{"formula": "Ag4Pd2InSb", "sg": "Immm, #71", "xc": "r2SCAN+SOC", "remark": "doubtful: it includes the strain energy of another functional's geometry", "E_form [eV atom⁻¹]": -0.11}
{"formula": "Zr4Ru3Rh", "sg": "Amm2, #38", "xc": "PET-OMAD-S (machine-learned potential)", "E_form [eV atom⁻¹]": -0.58}
{"formula": "Ga2S3", "sg": "Cmc21, #36", "xc": "mBEEF", "remark": "doubtful: it includes the strain energy of another functional's geometry", "E_form [eV atom⁻¹]": -0.66, "experiment": "Ga2S3 (Cc): formation enthalpy -122.8 kcal/mol (298 K)"}
{"formula": "Li2CuTaTe4", "sg": "P-42m, #111", "xc": "GGA-PBEsol", "E_form [eV atom⁻¹]": -0.46}
{"formula": "MgY4Te5", "sg": "I4/m, #87", "xc": "PET-OMat-S (machine-learned potential)", "E_form [eV atom⁻¹]": -1.21}
{"formula": "Ca2SnO4", "sg": "Pbam", "xc": "GGA-PBEsol", "E_form [eV atom⁻¹]": -2.58}
{"formula": "PdAu3Cu2In3", "sg": "P-62m, #189", "xc": "HSE", "remark": "doubtful: it includes the strain energy of another functional's geometry", "E_form [eV atom⁻¹]": -0.22}
{"formula": "B2NP", "sg": "Pmc21", "xc": "PBEsol+D3(BJ)", "remark": "doubtful: it includes the strain energy of another functional's geometry", "E_form [eV atom⁻¹]": -0.48}
{"formula": "Mg2HgHf3Ti3Ag3", "sg": "Cmm2", "xc": "r²SCAN", "E_form [eV atom⁻¹]": -0.09}
{"formula": "Pt2Cu3", "sg": "P4/mmm", "xc": "PET-OMat-S (machine-learned potential)", "E_form [eV atom⁻¹]": -0.11}
{"formula": "RuCo2Ni2Al5", "sg": "Cm", "xc": "r²SCAN", "E_form [eV atom⁻¹]": -0.65}
{"formula": "Ti3NbNi4", "sg": "I4mm, #107", "xc": "RPA@r2SCAN", "E_form [eV atom⁻¹]": -0.25}
{"formula": "Ru2Cu7Al3", "sg": "P3m1, #156", "xc": "PET-MAD-S 1.6 (machine-learned potential)", "E_form [eV atom⁻¹]": -0.16}
{"formula": "AcSbOSe2", "sg": "P4/nmm, #129", "case": "free-standing 2D crystal, 1-layer slab", "xc": "r2SCAN+rVV10", "E_form [eV atom⁻¹]": -1.80}
{"formula": "Pt4Cu3Al3", "sg": "P3m1", "xc": "r2SCAN+SOC", "remark": "doubtful: it includes the strain energy of another functional's geometry", "E_form [eV atom⁻¹]": -0.56}
{"formula": "IrCu3", "sg": "P4/nmm, #129", "xc": "r²SCAN", "E_form [eV atom⁻¹]": 0.04}
{"formula": "Fr2Ag4Cu2Te3S", "sg": "Cm, #8", "xc": "GGA-PBEsol", "E_form [eV atom⁻¹]": -0.28}
{"formula": "Mg12S10TeSe", "sg": "C2, #5", "xc": "GGA-PBEsol", "E_form [eV atom⁻¹]": -1.34}
{"formula": "Sn2TiS4Te2", "sg": "C2/m, #12", "xc": "rMS-RPBEl", "remark": "doubtful: it includes the strain energy of another functional's geometry", "E_form [eV atom⁻¹]": -0.44}
{"formula": "GeSeTe", "sg": "Pmm2, #25", "xc": "DFT-LDA", "E_form [eV atom⁻¹]": -0.04}
{"formula": "HfRh6Al5", "sg": "Cmmm, #65", "xc": "HSE", "remark": "doubtful: it includes the strain energy of another functional's geometry", "E_form [eV atom⁻¹]": -1.30}
{"formula": "CaMn2Bi2", "sg": "P21/m", "xc": "r²SCAN", "remark": "not the ground state", "E_form [eV atom⁻¹]": -0.35}
{"formula": "Ta4Co3IrGe4", "sg": "Pm, #6", "xc": "GGA-PBEsol", "E_form [eV atom⁻¹]": -0.48}
{"formula": "AlNi3Te4Br4", "sg": "P1", "xc": "rev-vdW-DF2", "E_form [eV atom⁻¹]": -0.48}
{"formula": "monoclinic InTaO4", "xc": "TM", "E_form [eV atom⁻¹]": -2.45}
{"formula": "Zr6N6Te2S", "sg": "P-31m, #162", "xc": "DFT-LDA", "remark": "doubtful: it includes the strain energy of another functional's geometry", "E_form [eV atom⁻¹]": -1.77}
{"formula": "Fe4Co3PtNi2", "sg": "P4mm", "xc": "SOGGA", "remark": "doubtful: it includes the strain energy of another functional's geometry", "E_form [eV atom⁻¹]": 0.00}
{"formula": "ZnHg4Se2Te3", "sg": "Cm", "xc": "r²SCAN", "E_form [eV atom⁻¹]": -0.29}
{"formula": "Mg2Cd2Se3Te", "sg": "R3m, #160", "xc": "GGA-PBEsol", "E_form [eV atom⁻¹]": -0.81}
{"formula": "β-Nb2C", "sg": "P-31m, #162", "xc": "rev-vdW-DF2", "remark": "doubtful: it includes the strain energy of another functional's geometry", "E_form [eV atom⁻¹]": -0.56, "experiment": "Nb2C (α, orthorhombic): formation enthalpy -186.3 kJ/mol"}
{"formula": "CaCu2Si", "sg": "P63/mmc, #194", "xc": "HSE", "remark": "doubtful: it includes the strain energy of another functional's geometry", "E_form [eV atom⁻¹]": -0.30}
{"formula": "Tl3AsSeS2", "sg": "Cm, #8", "xc": "r²SCAN", "E_form [eV atom⁻¹]": -0.40}